Simulation summary

With r2SCAN with a full core hole, we obtain for an O atom (neighbours Ga at 1.83 Å (which has 4 O), Zn at 1.92 Å (4 O), Zn at 1.93 Å (4 O)) in a-InGaZnO4 cooled at a rate of 3 × 10¹² K/s (defect-free, quenched sample 1, 1 eV broadening, energy scale calibrated to ZnO's measured peak) (remark: such values missed their lab check; a learned potential made the glass) a rising-edge energy at 0.25 Mb in the O K-edge absorption spectrum of 532.58 eV, an O K-edge XAS intensity-weighted average energy (IWAE, 528–548 eV) of 538.53 eV, an O K-edge XANES peak energy (peak 1 of 2) of 535.0 eV and an absorption peak position E_peak at the O K edge (peak 2 of 2) of 546.7 eV.